We ran PBE+D3(BJ) on the zirconium platinum sulfide ZrPtS4 in P2/m (under biaxial strain of -1.5% in the (100) plane) and found that its lattice parameter a is 5.694 angstrom, its cell length b is 3.557 angstrom, its lattice constant c is 5.745 angstrom, its calculated density is 5.923 g/cm^3, its mean nearest-neighbour (NN) spacing is 2.446 angstrom and its shortest Pt–neighbor distance in the first coordination shell is 2.415 angstrom. We ran r2SCAN on the magnesium zinc oxide MgZnO2 in Cm and found that its lattice parameter a is 11.71 angstrom, its cell length b is 3.264 angstrom, its lattice constant c is 5.616 angstrom, its calculated density is 4.275 g/cm^3, its mean nearest-neighbour (NN) spacing is 1.965 angstrom and its angle β between the conventional lattice vectors a and c is 118.3 deg. In experiments on Bi (R-3m), the density is 9750 kg/m³ (at STP). We ran PBE on simple cubic Bi and found that its lattice parameter a is 3.278 angstrom, its calculated density is 9.855 g/cm^3 and its mean nearest-neighbour (NN) spacing is 3.278 angstrom. When YMnTeO6 in C2/c is calculated with PBE+U, the lattice parameter a is 5.337 angstrom, the cell length b is 8.841 angstrom, the lattice constant c is 9.792 angstrom and the angle β between the conventional lattice vectors a and c is 91.40 deg.